Computed values

We ran DFT (PBEsol) on the (001) surface of ScGaN2 in Fd-3m (8.7 Å film) and found that its CBM depth below vacuum is 3.0 eV.

We ran DFT (PBEsol) on a Zn-on-Mn substitution (Zn_{Mn}) in C1b AuMnSn (25% Zn doping) and found that its a-axis length is 6.266 Å, its average bond length at the dopant site (4 nearest neighbors) is 2.715 Å and its volume change per atom is 0.211 %.